Simulation summary

According to PBEsol+DMFT at 600 K, paramagnetic, Co₂SiO₄ (space group I4̄2d, No. 122) (double counting: following, kelvin: 600) has a theoretical energy gap of the paramagnetic state from dynamical mean-field theory of 4.7 eV, a largest long-lived local moment of the paramagnet along a single axis from dynamical mean-field theory of 2.9 μB and a maximum instantaneous local moment along a single axis (DMFT) of 2.90 μB.
According to r²SCAN, MgOs₂Si₂ (space group I4/mmm, No. 139) has a volume of 15.9 Å³/atom.